Simulation summary

DFT (PBEsol) run on SrPt2ZnCd in I-4m2 finished: theoretical VBM–CBM gap = 0.00 eV
LAK run on ZnPd2In in Fm-3m finished: theoretical VBM–CBM gap = 0.00 eV